crystal, symmetry, method, formation enthalpy [eV per atom]
tetragonal CaY2Cu, P4/mmm, LDA, -0.04